scalar-relativistic ωB97M-V run on pair of neutral Mn and Hf atoms in vacuum, lowest electronic state found, head-on collision, by centre-of-mass energy (remark: not checked against measurements) finished: distance of closest approach (at 300 eV) = 0.833 Å, distance of closest approach (at 1000 eV) = 0.628 Å, distance of closest approach (at 3000 eV) = 0.4542 Å
r²SCAN+rVV10 run on Si(100)-2×1:H, with a single H on every dimer atom, reaction BuSH → SBu* + H* (by S-H scission, opening one of the surface's Si-Si bonds; BuSH = butanethiol), 1.18 nm² cell finished: length of the new H-Si bond in the product = 1.49 Å, length of the new S-Si bond in the product = 2.15 Å
PBEsol run on Al3Sc [Pm-3m], randomly placed Al atoms on Sc sites, 2.9 per 100 lattice sites, or 12% of the Sc sites finished: shortest distance from Sc to the nearest Sc = 3.98 Å, shortest distance from Sc to the nearest Al = 2.83 Å, shortest distance from Al to the nearest Al = 2.81 Å
transition-state theory on HSE06-D3(BJ)//r²SCAN+rVV10 run on a-Si3N4 (4.3 F nm⁻², 4.3 NH nm⁻²), etch step (*N)SiF3 + H(g) → *NH + SiF3(g) (H• breaking the last Si-N back bond, from the N side; once the site has reacted with 2 HF), at a site with one Si that starts bonded to F at 1.57, F at 1.58, F at 1.58 and N at 1.67 Å, whose 1.67 Å bond breaks, 1.16 nm² cell (remark: this method missed its lab check on barriers; a lower path may exist; its edge-sharing tetrahedra may be unusually reactive; one patch of a glass that a learned potential made; one site of one small amorphous model; semilocal DFT tends to lower or remove radicals' barriers; the surface is metastable, as it has a lower form) finished: log10 of the rate of crossing the barrier in s⁻¹ (from the gas at 1 Torr, per free site, 25 °C) = -17.1, log10 of the rate of crossing the barrier in s⁻¹ (from the gas at 1 Torr, per free site, 250 °C) = -7.6, log10 of the rate of crossing the barrier in s⁻¹ (from the gas at 1 Torr, per free site, 600 °C) = -2.5
rev-vdW-DF2 run on reaction chain-C6* → 2 CCC* on Ni-terminated δ-Ni2Si(100) (axes b < a < c), chain-C6: a chain of bare carbon atoms (remark: this method missed its lab check; the surface itself rearranges; a much lower path may exist) finished: activation barrier from the adsorbed reactant = 1.95 eV
HSE06 on r²SCAN geometries run on amorphous In-Ga oxide (In:Ga = 1:2), O atom (bonded to 2 In and 2 Ga; 3.29 Å from the defect) at an O vacancy holding two H (charge +2; as one H on metal and a hydroxyl; the missing O was bonded to 1 In and 2 Ga; nearest metals Ga at 1.8 Å, In at 2.1 Å, Ga at 2.2 Å, In at 3.3 Å and Ga at 3.6 Å) (remark: such values missed their lab check; a learned potential made the glass; the structure isn't a minimum in HSE06) finished: quadrupole coupling C_Q of ¹⁷O = -1.71 MHz
optB88-vdW//r²SCAN+rVV10 run on bare Mo(110), reaction Mo(NtBu)2(NMe2)2 → Mo(NtBu)2(NMe2)* + NMe2* (Mo(NtBu)2(NMe2)2 = bis(tert-butylimido)bis(dimethylamido)molybdenum) at a full inhibitor layer of pyridine (bound by pyridine → C5H4N* + ½ H2; 4.6 per nm²), 1.54 nm² cell (remark: not checked against measurements; from a constrained structure, not a true saddle) finished: transition-state energy (relative to the separated reactants) = 3.57 eV, activation barrier (from the adsorbed state) = 4.55 eV, shift of the transition-state energy by the inhibitor (inhibited less uninhibited surface, each at its best site) = 7.59 eV
r2SCAN run on 4H-SiC [P63mc], O on C's site next to O on C's site, 4H polytype, charge 0, on the C site with 4 Si at 1.88 to 1.90 Å (remark: such values missed their lab check; the frozen core may make Si's shifts 10 to 20% too large) finished: initial-state Si 2p binding-energy shift from the perfect crystal (one atom 1.6 Å from the defect's centre) = -0.21 eV, initial-state Si 2p binding-energy shift from the perfect crystal (one atom 2.2 Å from the defect's centre) = 0.66 eV, initial-state Si 2p binding-energy shift from the perfect crystal (one atom 2.3 Å from the defect's centre) = 1.18 eV, initial-state Si 2p binding-energy shift from the perfect crystal (one atom 2.5 Å from the defect's centre) = 0.93 eV, initial-state Si 2p binding-energy shift from the perfect crystal (one atom 2.6 Å from the defect's centre) = -0.57 eV, initial-state Si 2p binding-energy shift from the perfect crystal (one atom 3.2 Å from the defect's centre) = 0.01 eV